With r²SCAN, we obtain for Mn diffusion along the Σ9 (111)/(-1-15)[1-10] asymmetric tilt grain boundary in fcc Cu (remark: this method missed its lab check; metastable, as the host can rebuild around the defect) an excess energy of the Mn_Cu–V_Cu defect complex over the most favorable Mn state there of 0.73 eV and an energy of interstitial or interstitialcy Mn above the most favourable Mn configuration there of 1.06 eV.